First-principles data

Crystal; Symmetry; Theory; Formation energy from the elements [eV/atom]
ordered Hf0.25Ti0.75Ir; I4/mmm; r2SCAN; -0.92
LaNiSb2; P4/nmm; r2SCAN; -0.84